Computed values

Crystal & Space group & System & Method & Remark & Result \\
\hline
a free-standing (001) film of 6 cation layers cut from antipolar orthorhombic (Pbca) Hf0.5Zr0.5O2 & - & indexed on a 10.0 × 5.2 × 5.1 Å cell, Hf and Zr in alternate planes, bare, doped with 1 Ge for Hf per 53 Å² cell, dopants in the outermost cation layer & r²SCAN on r²SCAN+rVV10 geometries & the same calculation in r2SCAN+rVV10 missed its lab check & segregation energy from the film's middle (negative if favorable) -1.281 eV per Ge \\
N dangling bond (backed by two Si) near the interface of Si3N4 on GaN(1-100) & - & z = 3.4 Å into amorphous Si$_{3}$N$_{4}$, with z = 0 at interface 2 & HSE06 & one site in one model; this method missed its lab check; includes rebonding & vertical level above valence band of GaN (charge 0 to -1) 3.44 eV; relaxation energy after the vertical transition (charge 0 to -1) 1.15 eV; vertical level above valence band of GaN (charge -1 to 0) 1.30 eV; relaxation energy after the vertical transition (charge -1 to 0) 0.99 eV; mass-weighted displacement ΔQ between the charge states (0/-1) 3.1 amu^½ Å \\
AlN & - & complex formed by Ga incorporated on the Al sublattice and H at an interstitial site, charge 0, spin 1/2, about Cs symmetry, nucleus: N with 3 Al at 1.88 to 1.92 Å, 1 Ga at 1.95 Å and 1 H at 2.12 Å, 2.12 Å from the atom with the most spin, mean of 2 alike & HSE06 & this charge is never the stable one & net p spin on the atom (in its PAW sphere) 0.043 electrons \\
aqueous oxidation of the Si-Si bond of SiH3-SiH3 (a cluster model of silicon) by H2O2 with H3O⁺ & - & concerted oxidation pathway, 3 extra explicit waters, 1 mol L⁻¹ pre-associated etchant & DLPNO-CCSD(T)/CBS//B3LYP-D4 plus ωB97M-V/SMD solvation & this method missed its lab check; the change with temperature is unreliable; another saddle is lower in this method & log10 of the Eyring rate per bond in s⁻¹ (80 °C, 1 mol/L of preassociated etchant) -8.6 \\
bare GaAs(110) & - & F atom (bonded to W; one of 6 alike) of intact adsorbed WF6, coverage 0.74 per nm² & PBEsol ΔSCF on r²SCAN+rVV10 geometries & its lab check passed, but had no case like this; less sure, as electrons probably drifted into a level that the hole pulls down & core-level F 1s binding energy (from the vacuum level of the adsorbate-free surface, calibrated to one measured line) 690.04 eV \\
GaN & - & complex formed by In incorporated on the Ga sublattice and Be at an interstitial site, charge +2, Cs symmetry, local vibrational mode: the 4th highest of 5, in a phonon gap & r2SCAN & - & share of the mode's kinetic energy (on an N 1.63 Å from the defect's Be) 0.34; share of the mode's kinetic energy (on the defect's Be) 0.18; share of the mode's kinetic energy (on an N 1.67 Å from the defect's Be) 0.18; share of the mode's kinetic energy (on an N 1.68 Å from the defect's Be) 0.12; share of the mode's kinetic energy (on a Ga 2.24 Å from the defect's Be) 0.05; share of the mode's kinetic energy (on a Ga 2.28 Å from the defect's Be) 0.02 \\
amorphous InGaZnO_x (In/Ga/Zn molar ratio 4/1/1) & - & O atom (bonded to 4 In; 2.97 Å from the defect) at an O vacancy (charge +2; the missing O was bonded to 4 In; nearest metals In at 2.2 Å, In at 2.4 Å, In at 2.5 Å, In at 2.7 Å and In at 3.6 Å) & r2SCAN & not checked against measurements; a learned potential made the glass; without the cell's charged background, about 0.2 eV higher per unit of positive charge; with the core hole its sign may differ & initial-state O 1s binding-energy shift (relative to its element's mean in the defect-free film) 0.59 eV; initial-state O 1s binding-energy shift (relative to the same atom without the defect) 0.38 eV \\
a-InZnO (In:Zn = 1:3) & - & Zn atom (bonded to 4 O; 3.61 Å from the defect) at interstitial H (charge -1; as H on metal; nearest metals Zn at 1.6 Å, Zn at 1.9 Å, In at 2.2 Å, Zn at 3.0 Å and Zn at 3.1 Å) & r2SCAN & such values missed their lab check; a learned potential made the glass; usually not the lowest form at this charge & quadrupole coupling C_Q of ⁶⁷Zn 10.9 MHz; field-gradient asymmetry η 0.59 \\
low-cristobalite SiO$_{2}$(101) (single-silanol coverage: 4.9 nm⁻²) & - & loss peak (mostly the O-H stretch of OH bonded to Hf and Si) in the infrared difference spectrum (after less before, reacting groups only, field normal to the surface, 20 cm-1 line width) of the step O-HfCl(OH)2* + H2O → O-Hf(OH)3* + HCl (earlier: HfCl4 binds at O-H and loses Cl as HCl, then H2O replaces the grafted group's Cl with OH, releasing HCl (twice)), 1.6 nm² surface cell & r²SCAN+rVV10 & not checked against measurements; the product may have lower forms & infrared intensity lost (per cell, as that of one line of the same height) 5.5 km/mol \\
Si$_{0.5}$Ge$_{0.5}$(100)-(2×1):Cl with one Cl per dimer atom & - & F atom (bonded to Si and Ge of the surface) of reacted XeF2 (split into Xe (with no bond to the surface), F (on Ge and Si) and F (on Si)), coverage 0.82 × 10¹⁴ cm⁻² & r²SCAN ΔSCF on r²SCAN+rVV10 geometries & not checked against measurements; one random arrangement of the alloy; other products may be lower & core-level F 1s binding-energy shift (relative to F bonded to Xe in gaseous XeF2) 0.57 eV; initial-state part of the F 1s shift (relative to F bonded to Xe in gaseous XeF2) 2.53 eV; final-state (screening) part of the F 1s shift (relative to F bonded to Xe in gaseous XeF2) -1.96 eV \\
the reaction Al(CH3)2Cl* → Al(CH3)2* + Cl* on Al-terminated Al3Ta(110) precovered with 17.9 Ta per nm² & - & 1.4 nm² cell & RPBE//rev-vdW-DF2 & a bond is so stretched that an adsorbate may be little more than its pieces; an adsorbed state may be short-lived; it may split as it lands; no saddle was found on the path & energy of the proposed path's top above the adsorbed reactant 0.29 eV \\
vacant Al site near the interface of SiO$_{2}$ on both polar faces of Al$_{0.25}$Ga$_{0.75}$N & - & 1.4 Å into Al$_{0.25}$Ga$_{0.75}$N from interface 2, N-polarity (000$\bar{1}$) face of Al$_{0.25}$Ga$_{0.75}$N touching SiO$_{2}$, 4 bonds to N & TASK & one site in one model; the same calculation in HSE06 missed its lab check & effective correlation energy U (charge -2) 0.88 eV \\
3C-CSi & F$\bar{4}$3m & Au incorporated on the Si sublattice, 3C polytype, charge -2, spin 1/2, about Cs symmetry, nucleus: C with 3 Si at 1.80 to 1.83 Å and 1 Au at 2.14 Å, 3.47 Å from the atom with the most spin, mean of 2 alike & HSE06 & - & principal ¹³C hyperfine value (smallest in size) -0.11 MHz; principal ¹³C hyperfine value (middle in size) -0.92 MHz; principal ¹³C hyperfine value (largest in size) 24.2 MHz; core-polarization part of the isotropic ¹³C hyperfine coupling -9.44 MHz \\
V_O–H complex near the a-Al$_{2}$O$_{3}$/β-Ga$_{2}$O$_{3}$($\bar{2}$01) interface & - & distance into β-Ga$_{2}$O$_{3}$ from interface 1: 3.3 Å & HSE06 & one site in one model; the passivant doesn't stay bonded at the defect; not checked against measurements & passivation reaction energy (negative if exothermic) exchanging atoms with H2 molecules (Fermi level at mid-gap of β-Ga2O3) -0.32 eV \\
amorphous hydrogenated silicon-rich nitride (SiN:H) with 13 atomic percent hydrogen (simulation cell Si$_{52}$N$_{56}$H$_{16}$) & - & one H2 molecule, at one cell's bottleneck, in a ring of 6 Si and 4 N atoms, centred 1.81 Å from the nearest atom of the undisturbed glass, closest contact H to N 1.81 Å, at the transition state & r²SCAN+rVV10 & the glass is a bond-switching model & Bader charge of the molecule -0.07 e; bond length in the molecule 0.755 Å; largest displacement of an atom of the glass 0.32 Å; strain energy of the glass 0.32 eV \\
beta-Si$_{3}$N$_{4}$ (10$\bar{1}$0) (clean surface) & - & Si atom (bonded to 2 H and 2 Cl) of intact adsorbed SiH2Cl2, coverage 0.76 × 10¹⁴ cm⁻² & HSE06 ΔSCF on r²SCAN+rVV10 geometries & its lab check passed, but had no case like this; at best metastable, as a reacted form is lower & core-level Si 2p3/2 binding energy (from the vacuum level of the adsorbate-free surface, calibrated to one measured line) 108.60 eV; core-level Si 2p3/2 binding-energy shift (relative to the substrate's own line) 1.16 eV \\
Si(100) 2×1 with both atoms of every dimer bearing one Br & - & etch step (*Si)2SiBr2 + Br(g) → (*Si)SiBr3 + *Si• (Br• breaking the Si-Si back bond; once the site has reacted with 1 Br2), 1.18 nm² supercell & rev-vdW-DF2//r²SCAN+rVV10 & not checked against measurements; includes the strain of a crowded layer; one ligand starts as a bridge to another atom; other bonds change too; without the halogen atom's spin-orbit coupling & reaction energy (from the separated reactants to the product) -1.24 eV \\
CH$_{3}$CH(CH$_{3}$)OH(a) → CH$_{3}$CH(CH$_{2}$)OH(a) + H(a) on the Mo(110) surface with a preadsorbed iodine density of 5.3 atoms/nm² & - & supercell area of 1.12 nm² & r²SCAN+rVV10//rev-vdW-DF2 & the same calculation in rev-vdW-DF2 missed its lab check on clean surfaces' barriers; the barrier may be too high, as the path starts above the reactants' lowest state & activation barrier from the adsorbed reactant 1.20 eV; energy of the transition state relative to the gas-phase reactant 0.30 eV; energy of the transition state less that on the clean surface, both relative to the gas 0.80 eV \\
Ni substituting for Cu at the Σ5 (310)[001] symmetric tilt grain boundary in θ-CuAl2 & - & 1.1 solutes per nm² of boundary & r²SCAN + Landauer transport & this method missed its lab check on pure metals' clean boundaries; may include another fault beside the boundary; may not be converged & specific resistance added to the clean boundary's 0.012 fΩ m²; specific resistance 0.514 fΩ m²; mean electron reflection probability 32.2 %; Landauer conductance per area 0.6274 ×10¹⁵ S/m² \\
Cu/Pt(111) (single Cu adatom, 0.25 ML S) & - & - & RPBE & the same calculation in r2SCAN+rVV10 missed its lab check on metal adatoms; the added element's arrangement is assumed & adsorption energy from the free atom (negative if bound) -2.178 eV \\
the reaction SiH3CH3* → SiH2CH3* + H* on Si-terminated CoSi2(111) precovered with 2.7 Me-amd per nm² & - & 1.49 nm² cell, Me-amd: N,N'-dimethylacetamidinate & rev-vdW-DF2 & this method missed its lab check on clean surfaces' barriers; an adsorbed state may be short-lived; the layer rearranges into a lower form than its reference; the layer has a lower arrangement that the search missed; counts from the reactant's rearranged layer; the top may be too high, as its layer is in a higher form than the reactant's & reverse activation barrier from the separately adsorbed products 1.66 eV \\
P on Si's site with added H near the interface of HfO2/SiO2 on Si(001) & - & 3.1 Å deep in Si, interface 1, top SiO$_{2}$/Si(001) interface & r2SCAN & one site in one model; the passivant doesn't stay bonded at the defect; not checked against measurements & binding energy (positive if bound) relative to interstitial H 6.5 Å into the Si (Fermi level at the VBM of Si) -0.19 eV; binding energy (positive if bound) relative to interstitial H 6.5 Å into the Si (Fermi level at mid-gap of Si) 0.57 eV; binding energy (positive if bound) relative to interstitial H 6.5 Å into the Si (Fermi level at the CBM of Si) 0.94 eV \\
freestanding rutile-type TiO$_{2}$ (P42/mnm) nanosheet with (110) faces and a thickness of 6 cation layers & - & 2×1 cell, bare, 1 Al_Ti + 1 H_i per 38 Å² cell, dopants in the second cation layer & one-shot HSE06 on r²SCAN+rVV10 orbitals and geometries & not checked against measurements; one-shot gaps come out too wide in this compound; the k-mesh can miss a band edge & electron affinity (face near the dopants) 4.45 eV; electron affinity (far face) 4.37 eV; calculated band gap (counting any surface states) 4.0 eV \\
O monovacancy near the interface of Al$_{2}$O$_{3}$-capped, In-terminated InP(001) & - & 0.1 Å into the amorphous Al2O3 from interface 1, the upper cation-terminated (001) face of InP against Al2O3, at a site bonded to 1 Al + 2 In & TASK & one site in one model; a metastable level in HSE06; includes a wider rearrangement of the stack; not converged with the cell's size; a lower structure may be missing; the same calculation in HSE06 missed its lab check & transition level above valence band of InP (+2/+1) 0.25 eV \\
second transition state of water attack on the SiO$_{2}$ model cluster Si(OH)F$_{2}$-OSiH$_{3}$ in aqueous solution (Si–O cleavage pathway) & - & 1 further explicit water, in pure water, associative path; at this point: H transfer & ωB97M-V/SMD//B3LYP-D4 & - & Si-O Wiberg bond order (bond to the leaving group) 0.68; intrinsic atomic orbital charge on the central Si 1.95 e; intrinsic atomic orbital charge on the leaving O -1.03 e \\
amorphous InGaZnO_x (In/Ga/Zn molar ratio 5/1/3) & - & O atom (neighbours Zn at 2.02 Å (which has 5 O), In at 2.03 Å (5 O), In at 2.05 Å (6 O)), quenched sample no. 5, free of defects, convolved with a 1 eV broadening function, energies calibrated on the observed peak of ZnO & r²SCAN with half a core hole & not checked against measurements; a learned potential made the glass & peak cross-section of the O K-edge absorption (1st of 3 peaks) 1.02 Mb; peak cross-section of the O K-edge absorption (2nd of 3 peaks) 0.97 Mb; peak cross-section of the O K-edge absorption (3rd of 3 peaks) 0.72 Mb \\
bixbyite O$_{3}$Y$_{2}$ & - & Fe incorporated on the Y sublattice, Y site type: 6 × O at mean 2.28 Å, spin polarization 3 μB at q = +2 and 4 μB at q = +1 & HSE06 & the host also self-traps holes; such energies were too low in their lab check & vertical photoionization energy (hole release from charge +2) 1.89 eV \\
the gas-phase abstraction Ir(Me-amd)(CO)2 + H → Ir(CH3NC(CH3)NCH2)(CO)2 + H2 & - & Me-amd: N,N'-dimethylacetamidinate & transition-state theory with Eckart tunneling on r²SCAN-D4//ωB97X-D3(BJ) & not checked against measurements & log10 of the rate constant in cm³ molecule⁻¹ s⁻¹ (100 °C, high-pressure limit) -9.0; log10 of the rate constant in cm³ molecule⁻¹ s⁻¹ (200 °C, high-pressure limit) -9.2; log10 of the rate constant in cm³ molecule⁻¹ s⁻¹ (300 °C, high-pressure limit) -9.4; log10 of the rate constant in cm³ molecule⁻¹ s⁻¹ (400 °C, high-pressure limit) -9.5 \\
reactant-side complex (gas-phase protolysis, Ga(C$_{2}$H$_{5}$)$_{2}$(NH$_{2}$) + NH$_{3}$ → Ga(C$_{2}$H$_{5}$)(NH$_{2}$)$_{2}$ + C$_{2}$H$_{6}$) & - & spin-zero state & ωB97X-D3(BJ) & - & H-C distance (bond that the reaction forms) 3.14 Å; H-C Mayer bond order (bond that the reaction forms) 0.00 \\
amorphous In-Ga-Zn oxide (In:Ga:Zn = 2:1:2) & - & In atom (bonded to 5 O; to 6 O without the defect; 3.76 Å from the defect) at an O vacancy holding one H (charge +1; as H on metal; the missing O was bonded to 3 In and 1 Zn; nearest metals In at 1.8 Å, Zn at 2.0 Å, In at 2.2 Å, Ga at 3.5 Å and Zn at 3.7 Å) & r2SCAN & not checked against measurements; a learned potential made the glass; includes a lasting rearrangement of the glass; without the cell's charged background, about 0.2 eV higher per unit of positive charge; with the core hole its sign may differ & initial-state In 1s binding-energy shift (relative to its element's mean in the defect-free film) 0.07 eV; initial-state In 1s binding-energy shift (relative to the same atom without the defect) -0.21 eV \\
pristine Ir(111) & - & band of the skeletal bend at N bonded to two C and two Ir (mixed with the skeletal bend at Ir bonded to 9 Ir and N; the 3rd highest in wavenumber of 3 such; one mode per cell) at the reacting site after the step Hf(NMe2)4 → Hf(NMe2)3* + NMe2*, 1.0 nm² surface cell & rev-vdW-DF2 & not checked against measurements; the product may have lower forms & infrared intensity (per cell, field normal to the surface) 0.0 km/mol \\
low-density a-InGaZnO$_{4}$ (ρ = 4.75 g/cm³) & - & O atom (neighbours Ga at 1.84 Å (which has 3 O), Ga at 1.88 Å (4 O), Zn at 2.17 Å (5 O); 2.23 Å from the defect) at an O vacancy with one H 3.6 Å away (charge 0; as H on metal; the missing O was bonded to 1 In, 2 Ga and 1 Zn; the metals nearest to the vacant site are Ga at 1.8 Å, Zn at 2.7 Å, Ga at 3.0 Å, Ga at 3.4 Å and Ga at 3.7 Å) & HSE06 on r²SCAN geometries & not checked against measurements; a learned potential made the glass; this form is never the stable one in HSE06 & isotropic ¹⁷O hyperfine coupling -94.0 MHz; principal ¹⁷O hyperfine value (smallest in size) -76.0 MHz; principal ¹⁷O hyperfine value (middle in size) -77.0 MHz; principal ¹⁷O hyperfine value (largest in size) -128 MHz \\